{"compound": "CsPaF6", "space_group": "P-31c", "method": "r²SCAN+rVV10", "cell volume per atom [A^3/atom]": 21.6}